formula; symmetry; system; theory; remark; result
MgCo₂AsP; I4mm; -; PBEsol; -; "lattice constant a 3.810 Å; lattice constant c 9.317 Å; density 6.091 g/cm³; mean distance to the nearest neighbour 2.341 Å"
K₅PdAgO₂; P4/mmm; +2% uniaxial strain parallel to [001]; LDA; doubtful: the gap is so narrow that the bands may be crossed or inverted; calculated band gap 0.0 eV
delafossite ScCuO₂; R3̄m; under biaxial strain of +4.5% in the (0001) plane, other dimensions fixed; rigid-ion Morse (force field); -; "energy relative to the unstrained cell 41.89 meV/atom; mean in-plane stress, positive in tension 10.53 GPa"
ordered W₀.₅Mo₀.₅Ni; P4/mmm; -; PBEsol; -; "elastic constant C33 354.2 GPa; elastic constant C44 163.4 GPa; Poisson's ratio (Hill average) 0.326; longitudinal speed of sound in a polycrystal 5.684 km/s; transverse speed of sound in a polycrystal 2.889 km/s; elastic Debye temperature 411.4 K"
C₆H₁₀N₂O₄; Ibam; under 1.5 GPa pressure; r²SCANh; -; calculated smallest direct gap 2.295 eV
ordered K₀.₅Na₂.₅As; Immm; -; HSE06; -; formation energy -0.4 eV/atom
AgPdAu₂In; P3m1; -; r2SCAN; doubtful: it includes the strain energy of another functional's geometry; formation energy -0.2 eV/atom
In₅AlN₄P₂; P3m1; -; PET-OMat-S (machine-learned potential); -; bulk modulus 91 GPa
Ti₄CoAg₃; P4/mmm; -; LDA; -; magnetic moment 0.0 μB/atom
TiMnS₈; P422; -; LDA; -; bulk modulus 85 GPa
Ca₄Se₃; R3̄m; under biaxial strain of +0.5% in the (112̄0) plane; PET-OMAD-S (machine-learned potential); -; volume 28 Å³/atom
ZnSnCl₆; P312; -; PBEsol; -; lowest optical phonon at the zone centre (negative if imaginary) 49.02 cm⁻¹
Ni₂CuIn₄; R3̄m; -; r2SCAN; doubtful: two programs disagree under PBEsol; "density 8.101 g/cm³; lattice constant c 25.66 Å"
Pt₄Si; P4/nmm; -; r2SCAN; -; calculated band gap 0.0 eV
NpGa₃; P4/mmm; +1.5% uniaxial strain parallel to [110]; HSEsol; not the ground state; calculated band gap 0.0 eV
CoNb₂O₆; P4₂/mnm; -; HSE12; -; magnetic moment 0.3 μB/atom